[r2SCAN] Ni3As [Cmcm]: volumetric mass density = 8.80 g/cm^3, formation energy with respect to competing phases = 40 meV atom⁻¹, crystal binding energy relative to isolated atoms = 4.36 eV per atom, DOS at E_F = 0.70 per eV per atom
[r2SCAN] CdZn2Be2S5 [C2]: volumetric mass density = 3.83 g/cm^3, formation energy with respect to competing phases = 29 meV atom⁻¹, crystal binding energy relative to isolated atoms = 3.64 eV per atom
[r2SCAN] MgZnAs₂ [Pca2₁]: calculated smallest valence-to-conduction band separation at the same k-point = 0.68 eV
[r2SCAN] CsIn8As7Te2 [P-4m2]: ΔH_f = -0.50 eV per atom
[a calculation of effective masses (r2SCAN on HSE06's structure, without spin-orbit coupling)] In₄Sn₃O₁₂ [P1̄]: energy separation between the CBM and the opposite-spin conduction band edge = 0.00 eV, splitting between the lowest and next conduction bands at the conduction band minimum = 2.41 eV, minimum VB1–VB2 splitting over states near the VBM = 0.00 eV, hole effective mass in the lightest direction = 6.31 mₑ, highest hole effective mass in any crystal direction = 21.15 mₑ, abs(E_v↑ − E_v↓) = 0.00 eV
[r2SCAN] Y₂RuIr(111) slab [Fm3̄m]: surface formation energy = 1.64 J/m2
[r2SCAN+rVV10] Bi₂In₄S₉ [P2₁/m]: magnetization M = 0.00 μB/atom
[r2SCAN] delafossite LaCuO2 [R-3m]: energy separation between the CBM and the opposite-spin conduction band edge = 0.00 eV, splitting between the lowest and next conduction bands at the conduction band minimum = 1.77 eV, minimum VB1–VB2 splitting over states near the VBM = 0.00 eV, hole effective mass in the lightest direction = 1.99 mₑ, highest hole effective mass in any crystal direction = 5.93 mₑ, abs(E_v↑ − E_v↓) = 0.00 eV
[r2SCAN] K₂CdOsO₆ [Fm3̄m]: ΔH_f = -1.43 eV per atom
[DD-RSH-CAM with spin-orbit coupling] BaWS4 [Pnna]: calculated band gap E_g = 3.06 eV
[r2SCAN] RbV₃O₈ [P2₁/m]: calculated smallest valence-to-conduction band separation at the same k-point = 2.47 eV
[band alignment in G0W0 (on r2SCAN's bands)] CaCdP2S6 [C2], (001) surface: IP (G0W0) = 7.81 eV, G0W0 electron affinity of the most stable surface = 3.70 eV
[r2SCAN, for its lowest face] BaCaCo₂Si₂ [Pmma]: E_surf = 0.26 J/m2, electron work function = 2.46 eV
[r2SCAN+rVV10] Y₆RhTe₅ [C2/m]: modulus of elasticity in shear = 33 GPa, modulus of elasticity = 82 GPa
[HSE06] gallium(II) selenide (GaSe) [C2/m]: calculated smallest valence-to-conduction band separation at the same k-point = 2.16 eV, calculated E_gap with SO coupling = 2.14 eV [experiment: GaSe (hexagonal layered): smallest direct gap 2.2 eV; GaSe (phase not stated): band gap 2.13 eV (0 K)]
[r2SCAN] tetragonal dimanganese boride [I4/mcm]: volumetric mass density = 7.30 g/cm^3, formation energy with respect to competing phases = 40 meV atom⁻¹, crystal binding energy relative to isolated atoms = 4.49 eV per atom, DOS at E_F = 0.30 per eV per atom [experiment: density 7.2 g/cm³ (CuAl2 type, directly measured, not X-ray, direct density measurement)]